{"formula": "Al3Sc", "sg": "Pm-3m", "case": "L12 structure, in shear on (001) along [110], other stresses relaxed", "xc": "r2SCAN meta-GGA", "remark": "past the first instability in r2SCAN", "strain energy at 24.5% shear strain [meV atom⁻¹]": 207.0, "strain energy at 28% shear strain [meV atom⁻¹]": 254.0, "strain energy at 31.5% shear strain [meV atom⁻¹]": 301.0, "strain energy at 35% shear strain [meV atom⁻¹]": 345.8}
{"formula": "beryllium selenide (BeSe)", "sg": "F-43m, #216", "case": "sheared along [11-2] on (111), cell otherwise free to relax", "xc": "r2SCAN meta-GGA", "strain energy at 42% shear strain [meV atom⁻¹]": 283.9, "strain energy at 43.8% shear strain [meV atom⁻¹]": 302.1, "strain energy at 44.6% shear strain [meV atom⁻¹]": 311.2}
{"formula": "ruthenium metal (Ru)", "sg": "P63/mmc, #194", "case": "ordered alloy formed by replacing 1 out of every 16 Ru atoms with Co, neutral Ru15Co supercell, space group P-6m2, uniaxial tension along [0001], all other stress components relaxed", "xc": "r2SCAN meta-GGA", "deformation energy ΔE at 1% strain in tension [meV atom⁻¹]": 2.2, "deformation energy ΔE at 2.5% strain in tension [meV atom⁻¹]": 13.6, "deformation energy ΔE at 5% strain in tension [meV atom⁻¹]": 52.0, "deformation energy ΔE at 7.5% strain in tension [meV atom⁻¹]": 110.8, "deformation energy ΔE at 8.8% strain in tension [meV atom⁻¹]": 145.6, "deformation energy ΔE at 9.3% strain in tension [meV atom⁻¹]": 161.5}
{"formula": "tungsten (W)", "sg": "Im-3m, #229", "case": "ordered alloy formed by replacing 1 out of every 16 W atoms with Li, W15Li (Pm-3m), neutral cell, [100] uniaxial tension with lateral and shear stresses relaxed", "xc": "r2SCAN meta-GGA", "deformation energy ΔE at 1% strain in tension [meV atom⁻¹]": 1.8, "deformation energy ΔE at 2.5% strain in tension [meV atom⁻¹]": 10.9, "deformation energy ΔE at 5% strain in tension [meV atom⁻¹]": 40.9, "deformation energy ΔE at 7.5% strain in tension [meV atom⁻¹]": 86.0, "deformation energy ΔE at 10% strain in tension [meV atom⁻¹]": 141.0, "deformation energy ΔE at 12.5% strain in tension [meV atom⁻¹]": 201.6}
{"formula": "indium(III) arsenide (InAs)", "sg": "F-43m, #216", "case": "under uniaxial tension along [211], all other stress components relaxed", "xc": "r2SCAN meta-GGA", "deformation energy ΔE at 15% strain in tension [meV atom⁻¹]": 134.9, "deformation energy ΔE at 17.5% strain in tension [meV atom⁻¹]": 175.9, "deformation energy ΔE at 20% strain in tension [meV atom⁻¹]": 218.4, "deformation energy ΔE at 21.2% strain in tension [meV atom⁻¹]": 239.6, "deformation energy ΔE at 22.5% strain in tension [meV atom⁻¹]": 260.3}
{"formula": "PdSi", "sg": "Pnma", "case": "MnP-type structure, axes b < a < c, in tension along [100], other stresses relaxed", "xc": "r2SCAN meta-GGA", "deformation energy ΔE at 1% strain in tension [meV atom⁻¹]": 0.8, "deformation energy ΔE at 2.5% strain in tension [meV atom⁻¹]": 4.6, "deformation energy ΔE at 5% strain in tension [meV atom⁻¹]": 15.1, "deformation energy ΔE at 7.5% strain in tension [meV atom⁻¹]": 31.8, "deformation energy ΔE at 10% strain in tension [meV atom⁻¹]": 52.2, "deformation energy ΔE at 12.5% strain in tension [meV atom⁻¹]": 75.8}
{"formula": "zirconium mononitride (ZrN)", "sg": "Fm-3m, #225", "case": "under uniaxial tension along [221], all other stress components relaxed", "xc": "r2SCAN meta-GGA", "deformation energy ΔE at 15% strain in tension [meV atom⁻¹]": 245.3, "deformation energy ΔE at 17.5% strain in tension [meV atom⁻¹]": 320.4, "deformation energy ΔE at 20% strain in tension [meV atom⁻¹]": 399.3, "deformation energy ΔE at 22.5% strain in tension [meV atom⁻¹]": 480.4, "deformation energy ΔE at 25% strain in tension [meV atom⁻¹]": 562.8, "deformation energy ΔE at 27.5% strain in tension [meV atom⁻¹]": 646.1}
{"formula": "cobalt aluminide (CoAl)", "sg": "Pm-3m, #221", "case": "uniaxial strain εzz, z ⊥ (100), εxx = εyy = εxy = 0", "xc": "r2SCAN meta-GGA", "remark": "run without spin, though a magnetic state lies lower at the highest stress; past the first instability in r2SCAN", "deformation energy ΔE at 66% strain in tension [meV atom⁻¹]": 1519.4, "deformation energy ΔE at 69% strain in tension [meV atom⁻¹]": 1604.4}